Computed values

Task: estimate the r2SCAN result for an unsupported Ø 0.82 nm nanowire with [110] axial orientation, made of Ir (iridium) (Fm-3m) (10 atoms in one repeat length) (remark: this method missed its lab check on elements' work functions; magnetic here, unlike the bulk, perhaps spuriously).
Answer: WF 5.23 eV

Q: What does rev-vdW-DF2 give for an adlayer of CH3O on Si-terminated TaSi2(10-12) (1.53 nm² cell)?
A: The work function for an areal density of 5.2 adsorbates per nm² is 3.34 eV, the q_Bader per adsorbate (average, 5.2 nm⁻²) is -0.82 e, the work function for an areal density of 6.5 adsorbates per nm² is 3.16 eV and the q_Bader per adsorbate (average, 6.5 nm⁻²) is -0.82 e.

Task: estimate the rev-vdW-DF2 result for a layer of adsorbed OH on silicon-terminated Mo5Si3 (110) (slab cell with a surface area of 1.01 nm²).
Answer: work function for an areal density of 13.9 adsorbates per nm² 4.57 eV and q_Bader per adsorbate (average, 13.9 nm⁻²) -0.73 e

Task: estimate the PBEsol on rescaled r²SCAN geometries result for a free-standing 1.1 nm thick (100) film of CoSi (P213) (20 atomic layers, both faces Co/Si-terminated and cut 0.87 Å above the next Co/Si layer, with 5.2 F atoms/nm² adsorbed in an ordered layer on the top face) (remark: this method missed its lab check on elements' work functions).
Answer: WF (avg. of top and bottom faces) 5.33 eV

Q: What does rev-vdW-DF2 give for CHC overlayer on Al3Sc(111) with both Al and Sc exposed (slab cell with a surface area of 1.16 nm²) (remark: the surface itself rearranges; lies above a mixture of thinner and denser layers in rev-vdW-DF2)?
A: The work function for an areal density of 5.2 adsorbates per nm² is 3.98 eV and the work function for an areal density of 8.6 adsorbates per nm² is 4.10 eV.

Q: What does r2SCAN give for an unsupported Ø 0.56 nm nanowire with [010] axial orientation, made of TiSi (titanium monosilicide) (Pnma) (Ti3Si3 per period, 6 atoms in total) (remark: this method missed its lab check on elements' work functions; magnetic here, unlike the bulk, perhaps spuriously)?
A: The WF is 3.87 eV.

Task: estimate the rev-vdW-DF2 result for the NH adlayer on the Si-terminated (10-11) surface of hexagonal MoSi2 (slab cell with a surface area of 1.07 nm²).
Answer: work function for an areal density of 0.9 adsorbates per nm² 4.74 eV, q_Bader per adsorbate (average, 0.9 nm⁻²) -1.39 e, work function for an areal density of 5.6 adsorbates per nm² 3.30 eV, q_Bader per adsorbate (average, 5.6 nm⁻²) -1.47 e, work function for an areal density of 7.5 adsorbates per nm² 2.93 eV and q_Bader per adsorbate (average, 7.5 nm⁻²) -1.49 e

Task: estimate the PBEsol on rescaled r²SCAN geometries result for a free-standing 1.12 nm thick (111) film of RuAl (Pm-3m) (13 atomic layers, both faces Al-terminated, with 6.5 Cl atoms/nm² adsorbed in an ordered layer on the top face) (remark: this method missed its lab check on elements' work functions).
Answer: WF (avg. of top and bottom faces) 4.77 eV

Task: estimate the r²SCAN+rVV10 result for an inhibitor layer of benzaldehyde (bound by benzaldehyde → C7H5O* + ½ H2) on clean Mo(110) (0.7 molecules per nm² in a 1.54 nm² surface cell).
Answer: work function (WF) 4.45 eV

Q: What does r²SCAN+rVV10 give for Pt lattice-matched in-plane to an Ir(110) substrate (2-ML overlayer)?
A: The workfunction is 5.25 eV, the d_min(first layer–Ir_sub) is 2.75 angstrom, the average Bader charge of the first-layer atoms is -0.05 e, the size of the outermost atomic layer's Hirshfeld spin moment, per atom is 0.00 μ_B and the top-layer d-band center, εd − EF is -2.34 eV.

Task: estimate the RPBE on rescaled r²SCAN geometries result for a free-standing 2.33 nm thick (100) film of TiN (Fm-3m) (11 atomic layers) (remark: this method missed its lab check on elements' work functions).
Answer: WF 2.77 eV

Task: estimate the rev-vdW-DF2 result for atomic P adlayer on Al/Ir-terminated IrAl(110) (slab cell with a surface area of 1.02 nm²).
Answer: work function for an areal density of 7.8 adsorbates per nm² 5.10 eV, q_Bader per adsorbate (average, 7.8 nm⁻²) -0.25 e, work function for an areal density of 9.8 adsorbates per nm² 5.02 eV, q_Bader per adsorbate (average, 9.8 nm⁻²) -0.14 e, work function for an areal density of 11.7 adsorbates per nm² 4.78 eV and q_Bader per adsorbate (average, 11.7 nm⁻²) -0.18 e

Q: What does RPBE on rescaled r²SCAN geometries give for a free-standing 0.43 nm thick (0001) film of Ru (P63/mmc) (2 atomic layers) (remark: this method missed its lab check on elements' work functions)?
A: The WF is 4.88 eV.

Task: estimate the r²SCAN+rVV10 result for initially unpassivated NiAl(110) with nitrogen adsorbed to an areal density of 13.0 atoms/nm² (0.92 nm² slab cell) (remark: a rebuilt layer, which a real surface needn't reach; this method missed its lab check on level shifts).
Answer: surface work function 4.37 eV and ΔΦ relative to the unmodified surface -0.51 eV

Task: estimate the rev-vdW-DF2 result for a layer of adsorbed NH on aluminum-terminated Al3Ti (110) (slab cell with a surface area of 1.4 nm²) (remark: the surface itself rearranges; at best metastable in rev-vdW-DF2; may be far too high, as forms that rebuild the surface were set aside).
Answer: work function for an areal density of 15.0 adsorbates per nm² 3.32 eV

Q: What does rev-vdW-DF2 give for atomic P adlayer on Ni/Si-terminated NiSi(111) (slab cell with a surface area of 1.16 nm²)?
A: The work function for an areal density of 13.8 adsorbates per nm² is 4.78 eV, the q_Bader per adsorbate (average, 13.8 nm⁻²) is -0.33 e, the work function for an areal density of 15.5 adsorbates per nm² is 4.54 eV and the q_Bader per adsorbate (average, 15.5 nm⁻²) is -0.23 e.